DFT results

crystal; space group; system; functional; remark; result; observed
Li2BiNbO6; #148; (11-20) surface plane, 10.3 Å film; HSE06@PBE; -; calculated minimum direct energy gap 2.604 eV; -
Al5P2As3; #44; (100) surface plane, 5.9 Å film; PET-OMat-S (machine-learned potential); -; surface energy σ 0.81 J m-2; -
In2GaAl2P5; #8; neutral vacancy on the indium sublattice (site 2 of 2), 30-atom cell, from the pure elements; PBEsol+D3; doubtful: it includes the strain energy of another functional's geometry; E_f 4.00 eV; -
zinc-blende SiGe; #216; (110) surface plane, 9.8 Å film, hydrogen-capped; DFT (PBEsol); -; "slab thickness between the outermost non-H nuclei 7.776 angstrom; minimum interatomic distance excluding H atoms 2.382 angstrom"; -
zirconium disilicide (ZrSi2); #15; substitutional hafnium on the zirconium site, 1 in 10; DFT (r2SCAN); -; D(E) averaged from about 0.4 eV below to about 0.4 eV above E_F 0.227 states/eV per atom; -
L12 Pd3Fe; -; (111) surface plane, 8.8 Å film; DFT (r2SCAN); -; "D(E) averaged from about 0.2 eV below to about 0.2 eV above E_F 0.608 states/eV per atom; near-E_F spin polarization -51.32 %; largest local spin magnetic moment μ_spin 3.492 μB"; -
tetragonal barium iron arsenide; #139; -; DFT (PBEsol); doubtful; D(E) averaged from about 0.4 eV below to about 0.4 eV above E_F 0.811 states/eV per atom; -
SnSiGe2; #156; substitutional antimony on the germanium site (site 1 of 6), 1 in 18; optB88-vdW; doubtful: it includes the strain energy of another functional's geometry; ΔE_sub 0.53 eV; -
osmium diantimonide (OsSb2); #58; substitutional tantalum on the osmium site, 1 in 8; DFT (PBEsol); -; ΔE_sub 1.02 eV; -
Ga4Al2N4SbP; #8; -; MACE-MPA-0 (machine-learned potential); -; bulk modulus 62 GPa; -
In3TeSeS; Cm; sheet, 2 layers; hybrid DFT (HSE06); doubtful; EA 4.17 eV; -
PtSeTe; P3m1; (11-20) surface, 7.8 Å film; DFT (PBE); -; workfunction 4.93 eV; -
PtPdSe2S2; Pc; -; rev-vdW-DF2; doubtful: the result may have an error that comes from the set-up or the analysis; mean layer spacing 7.818 angstrom; -
Li2Sc2Te3Se; R3m; -; PET-OMat-S+D3(BJ) (machine-learned potential); -; largest normal-mode wavenumber at the simulation cell's Brillouin-zone center 362.1 1/cm; -
BiSbSeTe2; #160; free-standing 2D crystal, 3 layers; PET-OMAD-S+D3(BJ) (machine-learned potential); -; cleavage energy 0.71 J m-2; -
MgCdTe2; P3m1; (11-20) surface, 9.2 Å film; PBE0@PBE; -; EA 2.96 eV; -
ScInN2; #166; neutral vacancy on the indium sublattice, 28-atom cell, from the pure elements; PET-OMat-S (machine-learned potential); -; E_f 4.09 eV; -
MgCdSe2; P3m1; -; PBE0; -; "calculated widest DOS gap near the Fermi level E_F 2.932 eV; calculated energy gap between occupied and unoccupied states 2.932 eV"; -
SrPtAs; #194; neutral vacancy on the strontium sublattice, 24-atom cell, from the pure elements; SevenNet-l3i5 (machine-learned potential); -; E_f 3.66 eV; -
GaAl3AsSb3; #160; (11-20) surface plane, 10.8 Å film; DFT (PBE); -; E_vac − E_VBM 4.83 eV; -
orthorhombic PtSi; Pnma; (010) surface, 7.3 Å film; DFT (PBE); -; workfunction 4.86 eV; PtSi (Pnma): work function = 5.4 eV (300 K)
Mg2CdZnO4; #38; -; DFT (PBE); -; static dielectric constant 7.6; -
Mg2SnSiN4; #82; substitutional aluminum on the tin site, 1 in 4; SevenNet-0 (machine-learned potential); -; ΔE_sub -1.91 eV; -
Ti4PdPt3Ge4; #215; neutral vacancy on the platinum sublattice, 24-atom cell; DFT (r2SCAN); -; "calculated widest DOS gap near the Fermi level E_F 0.569 eV; calculated energy gap between occupied and unoccupied states 0.569 eV"; -